Simulation summary

Ni$_2$Co$_2$Ru [R$\bar{3}$m] by HISS -> density of electronic states g(E) within roughly 0.2 eV on either side of the Fermi level 0.419 states/eV per atom, spin polarisation near the Fermi level -40.85 %, maximum local spin moment 1.855 Bohr magnetons
CuZnBa$_2$ [P4/mmm] by MS1 -> atomic volume 32.4 Å3/atom
Pt$_3$Ta$_2$ [I4/mmm] by DFT (PBEsol) -> bulk modulus B 266 GPa
Be$_2$Cd$_3$SeTe$_4$ [I$\bar{4}$m2] by HSE06 hybrid DFT -> theoretical min. direct gap 1.827 eV
CaBi2O4 [C2/m] by HSE06+D3(BJ) -> atomic volume 16.2 Å3/atom
Cs2BaCaZnSe4 [Cm] by DD-r2SCANH -> theoretical bandgap energy 3.44 eV
Al3PAsSb [C2221], at 3 GPa by r2SCAN meta-GGA -> longest center-to-vertex distance in the As coordination polyhedron 2.455 Å, (V − V$_0$)/V$_0$ -3.751 %
Pb$_2$TlKBr$_6$ [R3] by DFT (PBEsol) (remark: without LO-TO splitting) -> maximum zone-center phonon frequency (no LO-TO splitting) 147 cm⁻¹
CoLuSi [P4/nmm] by WC -> density of electronic states g(E) within roughly 0.2 eV on either side of the Fermi level 0.755 states/eV per atom
GaIn$_2$Ni$_3$Co$_3$Hf$_3$ [Imm2] by HSE06 hybrid DFT -> density of electronic states g(E) within roughly 0.4 eV on either side of the Fermi level 0.136 states/eV per atom, spin polarisation near the Fermi level 86.93 %, maximum local spin moment 1.750 Bohr magnetons
Ga2Al2As3Sb [Cmm2], +3% uniaxial strain along [010], other dimensions held by MACE-MPA-0 (machine-learned potential) -> energy relative to the unstrained structure 7.182 meV per atom, axial stress under uniaxial loading (tensile positive) 2.981 GPa
AlGa$_2$NP$_2$ [I$\bar{4}$m2], +1.5% uniaxial strain parallel to [001] by DFT (PBEsol) (remark: without LO-TO splitting) -> maximum zone-center phonon frequency (no LO-TO splitting) 515 cm⁻¹